DFT results

crystal & space group & method & remark & enthalpy of mixing ΔH_mix from the Cmmm end members ZrTi3O8 and ZrTi3S8 [meV per atom] \\
\hline
ZrTi3S6O2 & Amm2 & PBE+U & doubtful: the cell and its end members may not have kept one structure & 87.25 \\